DFT results

MgTcO3 (R-3) was studied in r2SCAN, where its D_calc equals 5.29 g/cc, its ΔE vs. competing phases equals 13 meV atom⁻¹ and its cohesive energy (E_coh) equals 5.48 eV atom⁻¹.